Calculated properties

rhombohedral Ga13CN [R3m]
functional: DFT-PBEsol
G_VRH: 35.59 GPa
E_Hill: 91.88 GPa
highest phonon frequency at q = 0 for the cell used in the calculation: 692.8 cm-1
Poisson's ratio (Voigt–Reuss–Hill average): 0.291
isotropic aggregate V_P: 4.720 km s⁻¹
shear sound speed (polycrystalline): 2.564 km s⁻¹

monoclinic Ir3Co5Ti4 [Pm]
functional: DFT-r2SCAN
remark: doubtful: it includes the strain energy of another functional's geometry
excess enthalpy over a mechanical mixture of Pnma TiIr2 and Pnma TiCo2: 59.79 meV atom⁻¹

hexagonal AlRuTi6C4 [P-6m2], tin at the aluminum position (Sn(Al)), 1 of 4 replaced
functional: DFT-PBEsol
substitutional energy: -0.56 eV

Nb6Mn5Ru [Immm], (001) surface, 19.4 Å film
functional: DFT-HSE06
remark: doubtful: it includes the strain energy of another functional's geometry
γ_surf: 3.24 J/m2

WCr, (001) film, about 13 Å thick ({110} on the underlying cubic axes), with Ti for the outermost Cr
functional: DFT-PBEsol
E_vac − E_F: 4.95 eV

hexagonal Nb2TiN3 [P-6m2]
functional: SevenNet-0 (machine-learned potential)
formation energy: -1.19 eV per atom

monoclinic Co3PdSiGe3(010) [Cm], d_slab = 8.9 Å
functional: HSE12s
calculated E_g: 0.00 eV

orthorhombic WCo2SiGe [Cmcm]
functional: DFT-PBEsol
formation energy: 0.00 eV per atom

orthorhombic IrTi2WO8 [Cmm2], neutral vacancy on the oxygen sublattice (V(O)) (site 3 of 4), 24-site supercell, all Δμ = 0 relative to the elemental phases
functional: DFT-HSE06
remark: doubtful: it includes the strain energy of another functional's geometry
formation energy: 3.82 eV

rhombohedral BeK4P2(11-20) [R-3m], d_slab = 13.8 Å
functional: HSEsol
ionisation energy: 2.91 eV

rhombohedral Sc2PBi [R-3m], neutral vacancy on the phosphorus sublattice (V(P)), 28-site supercell, all Δμ = 0 relative to the elemental phases
functional: DFT-PBEsol
formation energy: 3.99 eV

Mn2Zn5, (001) film, about 10 Å thick ({11-23} on the underlying hexagonal axes), with Ni for the outermost Mn
functional: DFT-PBEsol
mean distance to the closest neighbouring atom: 2.480 Å
geometric thickness (center to center of the outermost atoms): 9.371 Å
nearest-neighbour separation between a substitutional atom and the host film: 2.351 Å

cubic NbPbF6(001) [Fm-3m], d_slab = 8.8 Å
functional: DFT-PBEsol
remark: doubtful: a missing or small moment may come from starting with too little spin, or none
density of states N(E) averaged over approximately E_F ± 0.2 eV: 1.761 states/eV per atom

orthorhombic Al2NP [Pmc2_1], carbon at the nitrogen position (C(N)), 1 of 16 replaced
functional: DFT-HSE06
substitutional energy: 3.24 eV

Sr2Y2O5 [C2/m]
functional: DFT-r2SCAN
V/N: 16.1 Å^3/atom

orthorhombic CoRh2W(010) [Ama2], d_slab = 9.2 Å
functional: BEEF-vdW
remark: doubtful
E_vac − E_F: 5.06 eV